## low-cristobalite SiO<sub>2</sub>(101) (single-silanol coverage: 4.9 nm⁻²), band of the C-H stretch of CH bonded to two O (one mode per cell) at the reacting site after the step O-Ru(C5H5)* + HCOOH → O-Ru(O2CH)* + CpH (earlier: RuCp2 binds at O-H and loses Cp as CpH), 1.6 nm² surface cell
rev-vdW-DF2 results
remark: such values missed their lab check in r2SCAN+rVV10; the product may have lower forms
harmonic wavenumber: 3016 cm-1

## hydroxylated monoclinic HfO2(-111), with 2.3 terminal OH and 2.3 bridging OH per nm², band of the O-H stretch of hydrogen-bonded OH bonded to two Hf (the 3rd highest in wavenumber of 3 such; one mode per cell) at the reacting site after the step O-H* + TaCl5 → O-TaCl4* + HCl, 1.3 nm² cell
rev-vdW-DF2 results
remark: such values missed their lab check in r2SCAN+rVV10; the product may have lower forms
harmonic wavenumber: 2891 cm-1